## NaIn$_{2}$Cl$_{3}$ in Immm, orthorhombic
HSE results
volume per atom: 29.7 Å3/atom

## Ta$_{2}$W$_{6}$NbMo in Amm2, orthorhombic
r²SCAN results
volume per atom: 16.4 Å3/atom

## Sc$_{5}$AgS$_{8}$ in F-43m, cubic, -0.5% biaxial strain in the (111) plane
HSE results
volume per atom: 22.0 Å3/atom

## HfZr$_{2}$Ni$_{4}$Ge$_{2}$Si$_{2}$ in Immm, orthorhombic
HSEsol results
volume per atom: 14.0 Å3/atom

## VCu5 in Cmmm
GGA-PBEsol results
volume per atom: 12.0 Å3/atom

## Ca$_{2}$Cu$_{2}$Zn in Immm, orthorhombic
GGA-PBEsol results
volume per atom: 20.0 Å3/atom

## SrNi2Sn2 in I4/mmm
r²SCAN results
volume per atom: 21.5 Å3/atom

## In2Ga3P4Sb in R3m, -4.5% uniaxial strain along [11-20]
GGA-PBEsol results
volume per atom: 23.3 Å3/atom

## La$_{2}$Sn$_{2}$O$_{7}$ in Fd-3m, cubic, -1% uniaxial strain along [001]
GGA-PBEsol results
volume per atom: 13.9 Å3/atom

## Ge$_{2}$Se$_{3}$ in C2/c, monoclinic
r²SCAN results
remark: doubtful: it relaxed to a cell whose proportions differ from the given one's by over 8%
volume per atom: 26.1 Å3/atom

## Y$_{5}$ScRh$_{3}$Pd$_{3}$ in Imm2, orthorhombic
MACE-MPA-0 (machine-learned potential) results
volume per atom: 20.5 Å3/atom

## Ti$_{3}$Pt$_{4}$Bi$_{4}$ in I-42m, tetragonal, -2% biaxial strain in the (100) plane
HSE results
volume per atom: 22.1 Å3/atom